First-principles data

WZrPdS$_{6}$ [Cm, no. 8], substitutional Cl impurity at the S site (site 3 of 6), 1 out of 18 by PBE => density of electronic states g(E) within roughly 0.4 eV on either side of the Fermi level 0.201 states/eV per atom
Si$_{9}$C [R3m, no. 160] by r2SCAN => density of electronic states g(E) within roughly 0.4 eV on either side of the Fermi level 0.047 states/eV per atom